First-principles data

At the SCAN0 level, CsAg2Cl3 (Immm) (on the lattice of RbAg2Cl3) shows a calculated band-gap energy of 3.98 eV.